compound; case; theory; remark; nuclear stopping power per unit atomic number density at 290 eV [eV Å²]; nuclear stopping power per unit atomic number density at 871 eV [eV Å²]; nuclear stopping power per unit atomic number density at 2902 eV [eV Å²]; nuclear stopping power per unit atomic number density at 8706 eV [eV Å²]
an isolated pair of neutral Tc and Re atoms; lowest electronic state found, classical scattering by the repulsive part of the potential, Re striking Tc at rest, by laboratory energy; scalar-relativistic r2SCAN; not checked against measurements; 614; 1270; 2540; 4300